Calculated properties

Within r2SCAN, the S_Si–Oᵢ complex in c-elemental silicon (charge +2, Cs symmetry, local vibrational mode: the 2nd highest of 2, mainly a stretch of Si-O) is found to have a squared amplitude of the normalized mass-weighted eigenvector on a Si atom 1.65 Å from the defect O of 0.45, a squared amplitude of the normalized mass-weighted eigenvector on a Si atom 1.60 Å from the defect O of 0.42 and a proportion of the vibrational mode's kinetic energy localised on the oxygen of the defect of 0.11.
Within r2SCAN, the C_Si–Hᵢ complex in α-quartz silicon dioxide (charge -1, C1 symmetry, local vibrational mode: the 4th highest of 6, in a phonon gap) is found to have a proportion of the vibrational mode's kinetic energy localised on the carbon of the defect of 0.28, a fractional contribution to the mode's kinetic energy from the larger contributor of 2 oxygen atoms 1.40 Å from the defect's carbon of 0.21, a fractional contribution to the mode's kinetic energy from the smaller contributor of 2 oxygen atoms 1.40 Å from the defect's carbon of 0.18 and a vibration angle of the defect's C atom with respect to the c-axis of 89 °.